DFT results

LAK on r2SCAN+rVV10 geometries gives 2H-MoS₂:Ta (P63/mmc, 12.5% Mo-site substitution, [Ta] = 2.3×10²¹ cm⁻³) (bulk layered host at its undoped r2SCAN+rVV10 lattice constants, regularly spaced neutral dopants, without spin-orbit effects) (remark: not checked against measurements) an E(lowest split CBM level, doped) − E_CBM(undoped) of 0.076 eV, a fraction of conduction-band-edge spectral weight in the lowest of the split levels of 68 %, a dopant-induced shift of the second-lowest CBM sublevel of 0.168 eV and a spectral weight of the second-lowest level of the split conduction band edge of 21 %.
r2SCAN+rVV10 gives a freestanding (111)-oriented cubic fluorite CeO₂ (Fm-3m) film 5 cation layers thick (1 O replaced by 2 F apiece on each surface per 51 Å² cell) (remark: the same calculation in HSE06 missed its lab check; the k-mesh can miss a band edge) an ionization energy from the bulk VBM averaged over both surfaces of 7.83 eV.
PBE0-D3(BJ) gives the gas-phase reaction WF5(NHtBu) → WF5 + NHtBu (remark: not checked against measurements) a reaction enthalpy for bond cleavage at 298 K of 311.0 kJ/mol and an entropy change of the reaction at 298 K and 1 bar of 211 J/(mol K).
r2SCAN-D4//ωB97X-D3(BJ) predicts that the CuI⁻ + I dissociation channel of electron attachment to an isolated CuI₂ molecule (remark: not checked against measurements; the double hybrid and the other functionals disagree) has a thermodynamic threshold energy at 0 K of 0.77 eV.
HSE06 gives hafnium-site titanium in monoclinic HfO₂ (charge +1, spin 1/2, about C1 symmetry, nucleus: O with 1 Ti at 1.88 Å and 2 Hf at 2.16 to 2.21 Å, 2.6 Å from the atom with the most spin) a ¹⁷O isotropic hyperfine coupling constant of -14.1 MHz, an anisotropic part b of the ¹⁷O hyperfine interaction (A∥ = a_iso + 2b) of -14.0 MHz, a nuclear quadrupole coupling constant of ¹⁷O of -2.03 MHz, a η_EFG of 0.79, a spin density integrated over the atom's Voronoi cell of 0.083 electrons and a local s-channel spin population (PAW-sphere projection) of 0.002 electrons.
HISS gives missing N atom near the interface of a Si₃N₄ film on Si(111) (1.2 Å from interface 2 in a-Si₃N₄, coordinated by 3 Si) (remark: one site in one model; shallow levels aren't counted) a preferred charge state for a Fermi level at the Si valence-band edge of 1 e and a thermodynamically stable charge state for EF at the Si CBM of -1 e.
RPBE//rev-vdW-DF2 gives CHNH₂(ads) → CNH₂(ads) + H(ads) on the Ru(101̄1) surface (remark: not checked against measurements) a surface reaction energy ΔE, each adsorbate in its own cell of -0.56 eV.
r2SCAN+rVV10//rev-vdW-DF2 gives the CH₃CH(CH₃)NC(CH₃)NC(CH₃)CH₃ adsorbate on the Co/Si-terminated CoSi(100) facet (remark: the same calculation in rev-vdW-DF2 missed its lab check; the slab's lower magnetic state isn't used) an E_ads (negative if bound) of -3.01 eV and an E_form (ref. CH₄(g), NH₃(g), H₂(g)) of 5.93 eV.
ωB97M(2)//PBE0-D3(BJ) gives the gas-phase reaction Ru(tBu-amd)2(CO)2 + NH3 → Ru(NH2)(tBu-amd)(CO)2 + HtBu-amd (tBu-amd: N,N'-di-tert-butylacetamidinato) (remark: not checked against measurements; the saddle lies below the separated products; the barrier from the reactants' complex may be much higher) a one-step activation enthalpy at 298 K relative to the separated reactants of 72.9 kJ/mol.
HSE06 predicts that a regular Si-O bond near the interface of SiO2 on Si0.75Ge0.25(001) strained to Si (0.6 Å into the Si0.75Ge0.25 from interface 1, total charge 0, reaction: Si-O + H2O → Si-OH + H-O) (remark: one path at one site in one model; not checked against measurements) has an activation barrier in the forward direction of 1.58 eV.
PBEsol + Boltzmann transport with a constant mean free path gives B2 ScAu (geometry optimized at the r²SCAN level) (remark: the same calculation in r2SCAN missed its lab check; the lattice has imaginary phonons at 295 K in one or more functionals) a weak-field ordinary Hall coefficient at 295 K of 0.047 ×10⁻¹⁰ m³/C.
PBE0-D3(BJ) on r2SCAN+rVV10 geometries gives the reaction Si-O + NH3 → Si-NH2 + H-O of one molecule with one Si-O bond in porous low-k organosilicate glass (SiCOH) with two methyl groups per three Si atoms (simulated as Si₂₇C₁₈O₄₅H₅₄) (at one 1.63 Å bond selected for a low product energy, attacked Si coordinated by 3 O and 1 C, leaving O by 2 Si, Si–O–Si angle 138°) (remark: the glass is a bond-switching model) a calculated E_LUMO − E_HOMO at Γ for the starting cell without the molecule of 7.82 eV, a calculated Γ-point band gap of the supercell in the pre-reaction complex of 6.89 eV, a calculated transition-state band gap at Γ of 6.87 eV and a calculated Γ-point band gap of the product supercell of 7.40 eV.
scalar-relativistic CCSD(T) predicts that an isolated neutral Ge–Tl atom pair (lowest potential curve found, separated-atom asymptote set to zero) (remark: not checked against measurements; lacks spin-orbit coupling, which matters here) has a potential energy of interaction with the atoms 1.1 Å apart of 136.4 eV, a potential energy of interaction with the atoms 1.2 Å apart of 85.99 eV, a potential energy of interaction with the atoms 1.3 Å apart of 54.69 eV, a potential energy of interaction with the atoms 1.4 Å apart of 34.94 eV, a potential energy of interaction with the atoms 1.5 Å apart of 22.26 eV and a potential energy of interaction with the atoms 1.6 Å apart of 14.03 eV.
r2SCAN-D4//ωB97X-D3(BJ) predicts that the TiFCl⁻ + F dissociation channel of electron attachment to an isolated TiF₂Cl molecule (remark: not checked against measurements; a ground state's spin is unsure) has a thermodynamic threshold energy at 0 K of 5.38 eV.
r²SCAN gives the P21/c monoclinic phase of Hf₀.₅Zr₀.₅O₂ with In dopants at 18.8% of cation sites and charge-neutralizing O vacancies at 4.69% of sites (σ = 0, single SQS configuration, Hf₁₃Zr₁₃In₆O₆₁) (remark: not checked against measurements) a mean electronic dielectric constant of 4.54.
r²SCAN predicts that the (111) CTB in cubic ZnTe in F4̄3m (rotation-type twin, free-carrier density 10×10²⁰ e⁻/cm³) (remark: not checked against measurements) has a fault energy per unit area of 9.3 mJ/m².